Simulation summary

LaCuSb₂O₅ (No. 4), NSP calculation; r2SCAN+rVV10; ρ: 6.38 g/cm³; cohesive energy (E_coh): 5.09 eV per atom